Calculated properties

Compound & Space group & System & Theory & Cell volume per atom [Å3/atom] \\
\hline
MgCuPCl & Pmm2 & +1.5% uniaxial strain along [100] & SevenNet-0 (machine-learned potential) & 21.3 \\